Computed values

According to r²SCAN+rVV10//rev-vdW-DF2, adsorbed CH3C(C)CH on Si-terminated Mo5Si3(110) (remark: the same calculation in rev-vdW-DF2 missed its lab check) has a formation energy relative to CH4(g) and H2(g) of 4.49 eV.